According to r2SCAN+rVV10, C$_4$H$_{16}$In$_2$N$_2$S$_7$Sb$_2$ [C2/c, monoclinic] has a m$_h$* (DOS) of 6.8 m0, an effective valence band density of states (300 K) of 4.4e+20 cm^-3 and an energy separation between the two highest valence bands of 0.00 eV.